Calculated properties

Crystal	Space group	System	Theory	Remark	Result	expt.
AuInAg6	P4/mmm, #123	-	SCAN+rVV10	doubtful: it includes the strain energy of another functional's geometry	energy of mixing from Ag3In and Ag3Au in the Pm-3m structure -1.891 meV/atom	-
VNbO5	P2_1/m, #11	Ta_V, 12.5% Ta substitution	r2SCAN+D3(BJ)-ATM	-	computed widest gap near the Fermi level 2.052 eV; computed gap between filled and empty levels 2.052 eV	-
FeNaH3	P6_3/mmc, #194	Li_Fe, 1 of 6 replaced	GGA-PBEsol	-	substitution energy -1.39 eV	-
PdLaGeN	P4/nmm, #129	(100) surface plane, 5.9 Å thick film	HSE06	-	computed band gap 0.00 eV	-
Zr2Hf2C3	P-1, #2	-	r²SCAN	-	computed band gap 0.00 eV	-
NbCo2Ni	R-3m	(0001) surface, 18.5 Å film	vdW-DF2	-	net moment 0.20 μB/atom	-
Au4PtSc5	P4/mmm, #123	(110) surface plane, 4.7 Å thick film	HSE06	-	computed band gap 0.00 eV	-
rutile tin(IV) oxide	-	-	r²SCAN	-	onset of strong absorption (10 per μm) 4.039 eV; reflectance at 589 nm 11.96 %; refractive index at 589 nm 2.057; extinction coefficient at 589 nm 0.002; refractive index at 193 nm 2.338	refractive index = 2 (mean index)
PuSb2	Cmce	(110) surface, 4.3 Å film	GGA-PBEsol	-	surface energy 0.69 J/m2	-
BaYbLuNiO5	Imm2	-	GGA-PBEsol	4f moments left out	density of states within about 0.4 eV of the Fermi level 0.245 states/eV per atom; spin polarisation near the Fermi level -56.11 %; largest spin moment on one atom 0.882 μB	-
Ga5N2P2As	Imm2	C substituting for N (site 2 of 2), 1 in 10	HSE06	-	computed widest gap near the Fermi level 1.143 eV; computed gap between filled and empty levels 0.000 eV	-
Zn4CdMgS6	R3, #146	Al_Cd, 1 of 4 replaced	r²SCAN	-	lattice constant a 6.757 Å; lattice constant c 19.09 Å; mean distance from the doped site to its 4 nearest neighbours 2.286 Å; change in volume per atom -0.091 %	-
Ir2WMoZr2Hf2	P-4m2, #115	-	r²SCAN	-	volume 17.7 Å³/atom	-
Ir2CuZn	P4mm	(110) surface, 5.7 Å film	r²SCAN	-	density of states within about 0.2 eV of the Fermi level 0.848 states/eV per atom	-
AlCu5Ag6	Amm2, #38	neutral V_Cu (next to 7 Ag and 5 Cu), relative to the pure elements, supercell of 36 atoms	HSE06	doubtful: it includes the strain energy of another functional's geometry	defect formation energy 0.69 eV	-
Al3Pd2Nb	P4/mmm, #123	(101) surface plane, 5.6 Å thick film	GGA-PBEsol	-	computed band gap 0.00 eV	-
Ti2TaNbC4	I4/mmm	-	r2SCAN+rVV10+SOC	-	density of states within about 0.4 eV of the Fermi level 0.283 states/eV per atom	-
Mg2Cd2S3Se	Cm	neutral Mg vacancy (next to 3 S and 1 Se), 32-atom cell	GGA-PBEsol	doubtful: the moment doesn't fit the electron count, so bands are partly filled on this k-mesh	net spin moment of the cell 1.69 μB; largest spin moment on one atom 0.342 μB	-
MgCuP2O7	C2/c, #15	-	MACE-MPA-0 (machine-learned potential)	-	highest zone-centre vibration of the computed cell 1082 cm⁻¹	-
TiMo2Si2C5	R3m	neutral Mo vacancy (site 2 of 2), 40-atom cell, from the pure elements	r2SCAN+SOC	-	defect formation energy 2.89 eV	-
Ti4SrO8	R-3m, #166	Mn_Ti (site 1 of 2), 1 of 8 replaced	r2SCAN+rVV10	-	spin polarisation near the Fermi level 45.59 %; largest spin moment on one atom 4.240 μB	-
Mn6Cu5AuGa6	P-62m	far pair	r²SCAN	-	density of states within about 0.4 eV of the Fermi level 0.446 states/eV per atom; spin polarisation near the Fermi level -53.87 %; net spin moment of the cell 44.63 μB; largest spin moment on one atom 3.883 μB	-
HfVS2Se2	Cm	neutral Se vacancy (next to 1 Hf and 2 V), 36-atom cell	r2SCAN+D3(BJ)	-	density of states within about 0.4 eV of the Fermi level 0.296 states/eV per atom; spin polarisation near the Fermi level 90.57 %; net spin moment of the cell 8 μB; largest spin moment on one atom 1.662 μB	-
Mo8TaTi3	Immm, #71	-	EAM (force field)	-	lowest optical phonon at the zone centre (negative if imaginary) 112.2 cm⁻¹	-
ZrPdSn	P63/mmc	(11-20) surface, 9.3 Å film	HSE06	-	density of states within about 0.2 eV of the Fermi level 0.588 states/eV per atom	-
LaSeCl	Pnma, #62	(100) surface plane, 18.8 Å thick film	r²SCAN	-	ionization energy 6.00 eV	-
CoWGe	P-62m, #189	(10-10) surface plane, 10.4 Å thick film	PBEsol+DMFT	doubtful: the cells may differ in a second way, such as a distortion that only some of them made, so their differences needn't come from the stated change	mass enhancement of the quasiparticles 1.267	-
PdTi2N	R-3m, #166	(11-20) surface plane, 5.9 Å thick film	GGA-PBEsol	-	density of states within about 0.2 eV of the Fermi level 0.808 states/eV per atom	-
ZnTaTiC	R3m, #160	(11-20) surface plane, 6.1 Å thick film	HISS+SOC	-	density of states within about 0.2 eV of the Fermi level 0.482 states/eV per atom	-
HCrO2	Cc, #9	neutral V_Cr, relative to the pure elements, supercell of 32 atoms	r²SCAN	doubtful	defect formation energy 6.39 eV	-
Pd4InSb3	Imm2, #44	(010) surface plane, 5.6 Å thick film	GGA-PBEsol	-	work function 4.69 eV	-
Nb3Ti	Fm-3m, #225	-	GGA-PBEsol	-	bulk modulus 163 GPa	-